Simulation summary

hydroxylated α-Al₂O₃(0001) surface with 15.3 bridging OH groups per nm², ordered monolayer of the silanetriol C12H12O3Si (O-H* + R-Si(OH)3 → O-Si(OH)2R* + H2O, R = biphenyl-4-yl), coverage 3.41 molecules nm⁻², 2 per surface cell | rev-vdW-DF2 (remark: the silanes aren't cross-linked) | average number of bonds to the surface: 1 per molecule | avg. bond length, adsorbate Si to substrate O: 1.65 Å
amorphous mixed oxide of indium, gallium and zinc in the atomic proportions 1:1:2, Zn atom (bonded to 5 O; 3.51 Å from the defect) at an O vacancy (charge +2; the missing O was bonded to 2 In and 2 Zn; nearest metals Zn at 2.0 Å, In at 2.4 Å, In at 2.4 Å, Zn at 3.0 Å and Ga at 3.4 Å) | HSE06 on r2SCAN geometries (remark: such values missed their lab check; a learned potential made the glass; includes a lasting rearrangement of the glass) | C_Q (e²qQ/h) of ⁶⁷Zn: -21.7 MHz
N_O substitutional defect in the TiN(001)/m-HfO₂(010)/TiN(001) heterostructure, 3-fold Hf-coordinated site in m-HfO₂, 4.3 Å from the electrode's outermost plane at interface 1, 9.4×10¹³ cm⁻² | r2SCAN (remark: one site in one model; includes another atom's leaving its site; includes a wider rearrangement of the stack; not checked against measurements) | E_form (EF = electrode Fermi level, μ referenced to molecular N₂ and O₂): 1.86 eV
transition structure for gas-phase silyl-group transfer between AlF₃ and Si₂H₆ to form Al(SiH₃)F₂ and SiH₃F, via the spin-singlet route | ωB97X-D3(BJ) | breaking Al–F bond length: 1.78 Å | Mayer bond order of the scissile aluminum–fluorine bond: 0.62 | interatomic distance of the Si–Si bond undergoing cleavage: 2.71 Å | MBO of the breaking Si–Si bond: 0.55 | forming Al–Si bond length: 2.48 Å | Mayer bond order of the forming Al-Si bond: 0.55
amorphous InGaZnO4 with 6.9 OH per nm², O atom (in C3H8AlO2; bonded to C and Al, and to Ga of the surface) of the adsorbed product of the step O-AlMe(OiPr)* + H2O → O-Al(OH)(OiPr)* + CH4 (earlier: AlMe2(OiPr) monomer binds at O-H and loses Me as CH4), coverage 0.86 per nm² | r2SCAN ΔSCF on r2SCAN+rVV10 geometries (remark: not checked against measurements; one small patch, and a learned potential made the glass; the surface is metastable, as it has a lower form; the product may have lower forms) | O 1s core-level shift (CLS) referenced to the O with bonded neighbors C and Al in the free Me2Al(OiPr) molecule: 0.30 eV | initial-state part of the O 1s shift (relative to O bonded to C and Al in gaseous AlMe2(OiPr)): 1.47 eV | final-state (screening) part of the O 1s shift (relative to O bonded to C and Al in gaseous AlMe2(OiPr)): -1.17 eV
ZrO₂:C (Pca2₁, C on 3.12% of cation sites), 0 GPa, Zr₃₁CO₆₄ quasirandom supercell, single configuration, single domain, 1-axis on the long axis, 3-axis on the polarization vector as defined from cubic fluorite | r2SCAN+rVV10 (remark: not checked against measurements) | elastic tensor component C11: 357 GPa | elastic tensor component C22: 368 GPa | elastic tensor component C33: 370 GPa | elastic tensor component C23: 124 GPa | elastic tensor component C13: 111 GPa | elastic tensor component C12: 137 GPa
single Ir atom on S-deficient freestanding monolayer 1T-PtS₂, with a closest pair of S atoms removed from the top and bottom surfaces | r2SCAN+rVV10 (remark: not checked against measurements; the empty opening is metastable; a trap on the path costs more to leave; leaving the opening costs more) | out-of-plane migration barrier through the layer from the landing site: 1.56 eV
stack of nitrided SiO2 on the polar faces of 4H-SiC, interface 2, the C face, (000-1), of 4H-SiC against nitrided SiO2 | HSE06 (remark: one small model of the interface; this method missed its lab check) | valence band offset (VBM of 4H-SiC less that of amorphous SiO2): 2.27 eV | conduction band offset (CBM of amorphous SiO2 less that of 4H-SiC): 2.07 eV
β-Si₃N₄(0001) (6.0 NH₂/nm², 6.0 NH/nm²), N atom (in C3H12HfN3; bonded to 2 H and Hf; one of 2 alike) of the adsorbed product of the step N-Hf(NH2)(NEtMe)2* + NH3 → N-Hf(NH2)2(NEtMe)* + HNEtMe (earlier: Hf(NEtMe)4 binds at N-H and loses NEtMe as HNEtMe, then NH3 replaces the grafted group's NEtMe with NH2, releasing HNEtMe), 0.67 nm⁻² coverage | HSE06 ΔSCF on r2SCAN+rVV10 geometries (remark: not checked against measurements; the product may have lower forms) | ΔBE(N 1s) vs. gas-phase NH₃ (reference N bonded to 3 H): -4.19 eV
SiI₃CH₃ adsorbed on C54-TiSi₂(111) with Si termination | RPBE//rev-vdW-DF2 (remark: the same calculation in rev-vdW-DF2 missed its lab check) | adsorbate binding energy (negative = attractive): 0.43 eV | formation energy relative to CH₄(g), SiH₄(g), HI(g) and H₂(g): -1.16 eV
the reaction Si3H8* + Br* → SiH3SiH2SiH2* + HBr* on Si-terminated NbSi2(10-12) | harmonic transition-state theory on rev-vdW-DF2 (remark: this method missed its lab check on barriers; only an estimate, as no saddle converged) | common logarithm of the rate constant of the forward reaction in s⁻¹ per site, at 200 °C and unit coverages: -1.6 | common logarithm of the rate constant of the forward reaction in s⁻¹ per site, at 300 °C and unit coverages: 1.1 | common logarithm of the rate constant of the forward reaction in s⁻¹ per site, at 400 °C and unit coverages: 3.1 | log10 of the reverse rate coefficient in s⁻¹ per surface site at 300 °C, for unit coverages of the reacting species: 8.9
Ga-doped monoclinic Hf₀.₅Zr₀.₅O₂ (P21/c) with Ga on 6.25% of cation sites and charge-compensating vacancies on 1.56% of O sites, Hf₁₅Zr₁₅Ga₂O₆₃ SQS supercell, one configuration, matched to the polar phase's (111) plane at +2% biaxial strain, own lowest-energy orientation | LDA (remark: not checked against measurements) | total energy relative to the ferroelectric orthorhombic (Pca2_1) film: -0.6 meV per formula unit
an isolated pair of neutral Sc and Pd atoms, lowest electronic state found, relative to the separate atoms | scalar-relativistic Hartree-Fock (remark: not checked against measurements) | interaction energy ΔE_int at 1.2 Å: 45.98 eV | interaction energy ΔE_int at 1.3 Å: 28.99 eV | interaction energy ΔE_int at 1.4 Å: 18.19 eV | interaction energy ΔE_int at 1.5 Å: 11.31 eV | interaction energy ΔE_int at 1.6 Å: 6.977 eV | interaction energy ΔE_int at 1.8 Å: 2.604 eV
amorphous gallium-zinc oxide (1:5 Ga:Zn), O vacancy (charge +1; the missing O was bonded to 1 Ga and 2 Zn; nearest metals Zn at 1.5 Å, Zn at 1.8 Å, Ga at 2.9 Å, Zn at 3.0 Å and Zn at 3.5 Å) | r2SCAN (remark: not checked against measurements; a learned potential made the glass; it may ionize in a larger cell; this form is never the stable one in HSE06) | overall ESR hyperfine broadening from In, Ga and H nuclei (standard deviation σ): 7.9 mT | standard deviation of the full EPR spectrum due to In, Ga and H hyperfine splittings excluding the largest-contributing nucleus: 3.2 mT | fractional spin participation ratio in a supercell of approximately 150 atoms: 0.056
gas-phase reaction HN(CH3)2 + cyclo[OSiH2OSiH2] → CH3N(CH3)SiH2OSiH2OH, second reactant: a molecular model of a siloxane ring of two Si; surface modeled: silica | PW6B95-D3(BJ)//ωB97X-D3(BJ) (remark: not checked against measurements) | activation enthalpy ΔH‡ at 298 K for the singlet pathway from isolated reactants: 8.9 kJ/mol
boron nitride (BN) [#216], Al solute atom at an B lattice site, coherent TB on (111),, rotational twin, charge state 0 | HSE06 on r2SCAN geometries (remark: not checked against measurements) | segregation energy at the site closest to the fault plane (negative = bound): -0.107 eV | minimum segregation energy among sites near the fault, negative if attractive: -0.208 eV